DFT results

Compound  Space group  Case  Method  Remark  Result  measured
BN  F-43m  +1% biaxial strain in the (111) plane  DFT (r2SCAN)  -  hole effective mass (harmonic mean over directions) 0.503 m_0; E_strain 3.591 meV per atom; average in-plane normal stress (+ tensile, − compressive) 10.29 GPa  -
AlBP2  No. 156  +0.5% (11-20) biaxial strain  DFT-PBE  -  hole effective mass (harmonic mean over directions) 0.409 m_0; E_strain 0.632 meV per atom; average in-plane normal stress (+ tensile, − compressive) 1.297 GPa  -
SrAgTeF  No. 129  lattice fixed to that of BaAgTeF  DFT (LDA)  -  hole effective mass (harmonic mean over directions) 0.396 m_0  -
antifluorite Rb2Se  Fm-3m  -  PBEsol+D3+SOC  -  hole effective mass (harmonic mean over directions) 2.445 m_0  -
B2NP  No. 115  -  GLLB-SC  -  hole effective mass (harmonic mean over directions) 0.293 m_0  -
zinc-blende CdTe  No. 216  -  DFT-PBEsol  -  hole effective mass (harmonic mean over directions) 0.136 m_0  hole mass = 0.72 m_e
rock-salt BaTe  -  -0.75% uniaxial deformation along [110]  DFT-PBEsol  -  hole effective mass (harmonic mean over directions) 0.363 m_0; G_VRH 17.94 GPa; VRH-averaged elastic modulus E 45.48 GPa; E_strain 0.290 meV per atom; σ_uniaxial (tensile > 0) -0.264 GPa  -
CdZn2SeTe2  I-4m2  -  rSCAN  -  hole effective mass (harmonic mean over directions) 0.228 m_0  -
zinc-blende ZnS  -  -3% uniaxial deformation along [001]  DFT-PBEsol  -  hole effective mass (harmonic mean over directions) 0.374 m_0; E_strain 3.143 meV per atom; σ_uniaxial (tensile > 0) -1.627 GPa  unstrained ZnS (zincblende, F-43m): hole mass = 0.59 m_e (300 K)
Ba2Mg4Bi3As  Cm  -  DFT (LDA)  -  hole effective mass (harmonic mean over directions) 0.147 m_0; ΔH_mix relative to BaMg2Bi2 (P-3m1) and BaMg2As2 (P-3m1) 20.09 meV per atom  -
AlBN2  No. 160  +3% (0001) biaxial strain  MS2  -  hole effective mass (harmonic mean over directions) 0.715 m_0; E_strain 26.13 meV per atom; average in-plane normal stress (+ tensile, − compressive) 16.48 GPa  -
zinc-blende BeS  -  ε = +2.4% along [111], all other strain components zero  DFT (r2SCAN)  -  hole effective mass (harmonic mean over directions) 0.479 m_0; E_strain 5.238 meV per atom; σ_uniaxial (tensile > 0) 4.792 GPa  -
zinc-blende CdSe  -  -  GLLB-SC  -  hole effective mass (harmonic mean over directions) 0.237 m_0  CdSe (P63mc): hole mass = 0.6 m_e
ScAl2N3  No. 119  -  DFT-PBEsol  doubtful  hole effective mass (harmonic mean over directions) 1.750 m_0  -
marcasite-type FeP2  No. 58  -  DFT (r2SCAN)  -  hole effective mass (harmonic mean over directions) 1.633 m_0  -
diamond (C)  -  +0.8% (001) biaxial strain  revPBE  -  hole effective mass (harmonic mean over directions) 0.337 m_0  C (diamond, Fd-3m): hole mass = 1.1 m_e (single crystal, effective mass from Hall data, natural p-type, Hall measurements)